Simulation summary

Formula & Symmetry & Theory & Incompressibility [GPa] \\
\hline
SrMg5N2Sb2 & I4/mmm & PBEsol & 75 \\
GaAl4P5 (gallium aluminum phosphide) & Imm2, no. 44 & PET-MAD-S 1.6 (machine-learned potential) & 80 \\
ZnCdH2O2F2 & Pm, no. 6 & SevenNet-0 (machine-learned potential) & 80 \\
MgZnGe2P4 & I-4, no. 82 & PET-OMat-S (machine-learned potential) & 68 \\